First-principles data

- gaseous Zr(NCO)(OMe)3⁻, doublet, anion of: (isocyanato)trimethoxozirconium: ωB97X-D3(BJ) lowest Hirshfeld spin population on one methoxo ligand 0.03, highest Hirshfeld spin population on one methoxo ligand 0.04
- rock-salt TaC(001) / bcc Mo(110) junction, listed from the bottom up, matched at 5:7 surface cells, strained by up to 0.6%, each crystal's close-packed rows turned from the last one's by 9°: r2SCAN (remark: an idealized interface) interlayer spacing (between the lower TaC and the upper Mo) 2.18 Å, shortest C-Mo distance (between the lower TaC and the upper Mo) 2.12 Å, shortest Ta-Mo distance (between the lower TaC and the upper Mo) 2.64 Å
- Ni(EtCp)2 adsorbed on Ni-terminated δ-Ni2Si(100) (axes b < a < c): rev-vdW-DF2 (remark: this method missed its lab check) adsorption energy (negative if bound) -2.10 eV, formation energy (against Ni(s), CH4(g) and H2(g)) 13.02 eV
- amorphous Si2N2O slab bearing NH2 (1.7 nm⁻²), OH (3.4 nm⁻²) and NH (3.4 nm⁻²), reaction N-H* + HfCl4 → N-HfCl3* + HCl, 1.18 nm² cell, gas at 10 Pa: transition-state theory on ωB97M-V//r2SCAN+rVV10 (remark: r2SCAN+rVV10 missed its lab check on sticking probabilities; a lower path may exist; includes a surface proton's move; its edge-sharing tetrahedra may be unusually reactive; one patch of a glass that a learned potential made; the slab has a lower form; with estimated vibrations) log10 of the net rate per site in s⁻¹, ignoring competing reactions (150 °C) -7.1, log10 of the net rate per site in s⁻¹, ignoring competing reactions (250 °C) -3.4, log10 of the net rate per site in s⁻¹, ignoring competing reactions (350 °C) -0.9, log10 of the net rate per site in s⁻¹, ignoring competing reactions (450 °C) -0.3
- bcc-W(110) + 1 Al adatom/cell, 114 Å² surface cell: r2SCAN mean W-Al bond length between added atoms and the substrate 2.72 Å
- amorphous 5:1:6 indium-gallium-zinc oxide, O atom (bonded to 3 In and 1 Ga; to 2 In and 1 Ga without the defect; 3.07 Å from the defect) at an O vacancy holding one H (charge +1; as H on metal; the missing O was bonded to 1 In, 1 Ga and 1 Zn; nearest metals Zn at 1.8 Å, Ga at 2.0 Å, In at 2.7 Å, Zn at 3.3 Å and Zn at 3.4 Å): HSE06 on r2SCAN geometries (remark: such values missed their lab check; a learned potential made the glass) quadrupole coupling C_Q of ¹⁷O -4.24 MHz
- gaseous PtH2⁺, doublet, cation of: platinum dihydride: ωB97X-D3(BJ) harmonic wavenumber (mode 1 of 3 in ascending order) 767 cm-1, harmonic wavenumber (mode 2 of 3 in ascending order) 2459 cm-1, harmonic wavenumber (mode 3 of 3 in ascending order) 2490 cm-1
- wurtzite AlN with 8.33% In on the cation sublattice, the In atoms filling neighboring basal planes in turn, stress-free, Al44In4N48 cell: r2SCAN+rVV10 (remark: this method missed its lab check) electromechanical coupling kt² 6.1 %
- HfSi [Pnma], (111) surface, outer planes as cut: Hf/Si/Si/Hf at depths of 0.0/0.7/1.0/1.7 Å, axes: 6.9 × 3.8 × 5.2 Å: rev-vdW-DF2 (remark: not checked against measurements) surface energy 2.39 J/m2
- pristine (-111) facet of m-HfO2, F atom (in C4F5; bonded to C; F-C 1.30 Å; one of 2 alike) of reacted hexafluorobutadiene (split into C4F5 (on Hf and O) and F (on Hf)), coverage 0.76 per nm²: r2SCAN ΔSCF on r2SCAN+rVV10 geometries (remark: its lab check passed, but had no case like this; other products may be lower) core-level F 1s binding energy (from the vacuum level of the adsorbate-free surface, calibrated to one measured line) 693.67 eV
- amorphous indium zinc oxide with an atomic In:Zn ratio of 1:5, metal with the most spin at an O vacancy (charge +1): HSE06 on r2SCAN geometries (remark: not checked against measurements; a learned potential made the glass; the isotropic part lacks core polarization; such forms are almost never the stable ones; most sites may ionize in a larger cell) isotropic ⁶⁷Zn hyperfine coupling (mean over 6 sites where that is Zn) 219 MHz, isotropic ⁶⁷Zn hyperfine coupling (lowest of 6 sites where that is Zn) 120 MHz, isotropic ⁶⁷Zn hyperfine coupling (highest of 6 sites where that is Zn) 352 MHz, scatter (1σ) of the isotropic ⁶⁷Zn hyperfine coupling (over 6 sites where that is Zn) 97 MHz
- porous OSG (SiCOH) with CH3/Si = 2/3 (Si27C18O45H54 cell), reaction Si-O + HCl → Si-Cl + H-O of one molecule with one Si-O bond, at one 1.62 Å bond picked as typical, with the attacked Si bonded to 3 O and 1 C, and the leaving O to 2 Si at an angle of 150° to the bond: r2SCAN+rVV10 (remark: barely checked against measurements; the glass is a bond-switching model; probably about 0.2 eV too low, to judge by coupled cluster on molecules) transition-state energy (relative to the free gas and the empty glass) 1.12 eV, activation barrier (from the molecule's lowest state beside the bond) 1.54 eV